DFT results

r²SCAN gives a complex of a Mg atom occupying a Hf lattice site and a H interstitial in monoclinic hafnia in P21/c a binding energy E_b (Mg_{Hf}^2- + H_{i}^+ ⇌ (Mg_{Hf}–H_{i})^-, > 0 is attractive) of 1.04 eV and a binding energy E_b (Mg_{Hf}^2- + H_{i}^- ⇌ (Mg_{Hf}–H_{i})^3-, > 0 is attractive) of -0.26 eV.
PBE0 predicts that a complex of a Mg atom occupying a Si lattice site and a Mg atom occupying a Si lattice site in quartz (silica) in P3221 (remark: Mg_Si–Mg_Si(-3) may not be converged; Mg_Si–Mg_Si can rearrange into a lower defect) has a binding energy E_b (Mg_{Si}^2- + Mg_{Si}^- ⇌ (Mg_{Si}–Mg_{Si})^3-, > 0 is attractive) of -0.57 eV.